bare Ru(0001) surface, bis(cyclopentadienyl)cobalt adsorbed on a full inhibitor layer of (dimethylamino)trimethylsilane (bound by SiMe3(NMe2) → SiC5H14N* + ½ H2; 1.9 per nm²), less one molecule per cell,, 1.57 nm² surface unit cell, gas-phase pressure of 10 Pa; transition-state theory on optB88-vdW//r2SCAN+rVV10 (remark: not checked against measurements; with estimated vibrations); log10 of the equilibrium fractional coverage by the intact molecule at 250 °C, ignoring reactions: -0.4
Si(100)-(2×1), with one Cl on each dimer atom, bis(cyclopentadienyl)ruthenium adsorbed, 1.18 nm² cell, gas at 10 Pa; transition-state theory on HSE06-D3(BJ)//r2SCAN+rVV10 (remark: not checked against measurements); log10 of the equilibrium fractional coverage by the intact molecule at 250 °C, ignoring reactions: -7.9
bare Cu(111) surface, HfCl4 adsorbed on a full inhibitor layer of butylsilane (bound by SiH3(nBu) → SiC4H11* + ½ H2; 6.1 per nm²), 1.48 nm² surface unit cell, gas-phase pressure of 10 Pa; transition-state theory on rev-vdW-DF2//r2SCAN+rVV10 (remark: not checked against measurements; with estimated vibrations); log10 of the equilibrium fractional coverage by the intact molecule at 250 °C, ignoring reactions: -10.6
amorphous HfO$_2$ with 6.7 OH/nm² after Mo(cht)(CO)$_3$ → Mo(cht)(CO)$_2$* + CO, H2 adsorbed, 1.19 nm² surface unit cell, gas-phase pressure of 10 Pa; transition-state theory on rev-vdW-DF2//r2SCAN+rVV10 (remark: not checked against measurements; one patch of a glass that a learned potential made; the precursor's own reaction is doubtful; the reference surface relaxed to a lower form); log10 of the equilibrium fractional coverage by the intact molecule at 250 °C, ignoring reactions: -8.0
TiN (100), bare, dicarbonyl(methylcyclopentadienyl)(nitrosyl)molybdenum adsorbed on a full inhibitor layer of bis(dimethylamino)dimethylsilane (bound by SiMe2(NMe2)2 → SiC4H12N* + C2H6N*; 1.1 per nm²), 1.78 nm² surface unit cell, gas-phase pressure of 10 Pa; transition-state theory on optB88-vdW//r2SCAN+rVV10 (remark: not checked against measurements; it binds more strongly between the inhibitors; with estimated vibrations); log10 of the equilibrium fractional coverage by the intact molecule at 250 °C, ignoring reactions: -2.9
O-Ru(C$_6$H$_6$)(chd·H)*-modified a-Al$_2$O$_3$ (7.2 OH per square nanometre), the chemisorbed product of O-H* + Ru(C$_6$H$_6$)(chd) → O-Ru(C$_6$H$_6$)(chd·H)*, H2 adsorbed, 1.11 nm² surface unit cell, gas-phase pressure of 10 Pa; transition-state theory on r2SCAN+rVV10 (remark: not checked against measurements; one patch of a glass that a learned potential made; the slab has a lower form); log10 of the equilibrium fractional coverage by the intact molecule at 250 °C, ignoring reactions: -7.6
0.50 ML O/W(110) in the (2×1) phase (3-fold hollow sites), bis(ethylcyclopentadienyl)ruthenium adsorbed on a full inhibitor layer of (dimethylamino)trimethylsilane (bound by SiMe3(NMe2) → SiC3H9* + C2H6N*; 1.2 per nm²), less one molecule per cell,, 1.70 nm² surface unit cell, gas-phase pressure of 10 Pa; transition-state theory on rev-vdW-DF2//r2SCAN+rVV10 (remark: not checked against measurements; with estimated vibrations); log10 of the equilibrium fractional coverage by the intact molecule at 250 °C, ignoring reactions: -5.5
clean c-TaN(100), distorted, HfCl4 adsorbed on a full inhibitor layer of butylphosphonic acid (bound by BuPO3H2 → PC4H10O3* + ½ H2; 5.2 per nm²), 1.54 nm² surface unit cell, gas-phase pressure of 10 Pa; transition-state theory on r2SCAN+rVV10 (remark: not checked against measurements; includes a change in the slab's buckling; the ideal slab's distortion is peculiar to this cell; with estimated vibrations); log10 of the equilibrium fractional coverage by the intact molecule at 250 °C, ignoring reactions: -8.4
OH-terminated a-MoO$_3$ (4.1 OH/nm²) as a model for molybdenum native oxide, H2 adsorbed on a full inhibitor layer of aniline (bound by aniline + OH* → C6H6N* + H2O; 2.7 per nm²), 1.46 nm² surface unit cell, gas-phase pressure of 10 Pa; transition-state theory on optB88-vdW//r2SCAN+rVV10 (remark: r2SCAN+rVV10 missed its lab check on layers' densities and losses; one patch of a glass that a learned potential made); log10 of the equilibrium fractional coverage by the intact molecule at 250 °C, ignoring reactions: -6.9
amorphous Si3N4 with 4.3 NH2 and 4.3 NH per nm², (1,3-cyclohexadiene)(methylcyclopentadienyl)iridium adsorbed, 1.16 nm² cell, gas at 10 Pa; transition-state theory on HSE06-D3(BJ)//r2SCAN+rVV10 (remark: not checked against measurements; one patch of a glass that a learned potential made; the slab has a lower form); log10 of the equilibrium fractional coverage by the intact molecule at 250 °C, ignoring reactions: -4.8
AlN(0001), with NH2 on three in four of the top Al atoms and NH3 on the rest, carrying the product of Mo(MeCp)(CO)2(NO) → Mo(MeCp)(CO)(NO)* + CO, H2 adsorbed, 1.00 nm² surface unit cell, gas-phase pressure of 10 Pa; transition-state theory on optB88-vdW//r2SCAN+rVV10 (remark: not checked against measurements; the polar slab has an unscreened field); log10 of the equilibrium fractional coverage by the intact molecule at 250 °C, ignoring reactions: -6.7
amorphous Ta2O5 with 4.7 OH per nm², H2 adsorbed on a full inhibitor layer of ethanol (bound by EtOH + OH* → C2H5O* + H2O; 4.7 per nm²), 1.27 nm² cell, gas at 10 Pa; transition-state theory on optB88-vdW//r2SCAN+rVV10 (remark: r2SCAN+rVV10 missed its lab check on layers' densities and losses; one patch of a glass that a learned potential made; the slab has a lower form); log10 of the equilibrium fractional coverage by the intact molecule at 250 °C, ignoring reactions: -7.3
bare Co(0001) surface, dicarbonyl(cyclopentadienyl)cobalt adsorbed on a full inhibitor layer of (dimethylamino)trimethylsilane (bound by SiMe3(NMe2) → SiC5H14N* + ½ H2; 2.0 per nm²), 1.47 nm² surface unit cell, gas-phase pressure of 10 Pa; transition-state theory on r2SCAN+rVV10 (remark: not checked against measurements; with estimated vibrations); log10 of the equilibrium fractional coverage by the intact molecule at 250 °C, ignoring reactions: 0.0
bare Rh(111) surface, HfCl4 adsorbed on a full inhibitor layer of aniline (bound by aniline → C6H6N* + ½ H2; 3.0 per nm²), 0.99 nm² surface unit cell, gas-phase pressure of 10 Pa; transition-state theory on rev-vdW-DF2//r2SCAN+rVV10 (remark: not checked against measurements; its electronic state is in doubt; r2SCAN+rVV10's magnetism here may be an artefact; with estimated vibrations); log10 of the equilibrium fractional coverage by the intact molecule at 250 °C, ignoring reactions: -4.7
bare Mo(110), H2 adsorbed on a full inhibitor layer of C6H6 (bound by C6H6 → C6H5* + ½ H2; 2.6 per nm²), 1.54 nm² cell, gas at 10 Pa; transition-state theory on rev-vdW-DF2//r2SCAN+rVV10 (remark: r2SCAN+rVV10 missed its lab check on layers' densities and losses); log10 of the equilibrium fractional coverage by the intact molecule at 250 °C, ignoring reactions: -8.1
model native oxide of W: a-WO$_3$, 4.1 OH nm⁻², MoO2Cl2 adsorbed on a full inhibitor layer of 3-hexyne (bound by hexyne + H* → C6H11*; 2.7 per nm²), 1.46 nm² surface unit cell, gas-phase pressure of 10 Pa; transition-state theory on r2SCAN+rVV10 (remark: not checked against measurements; one patch of a glass that a learned potential made; with estimated vibrations); log10 of the equilibrium fractional coverage by the intact molecule at 400 °C, ignoring reactions: -9.6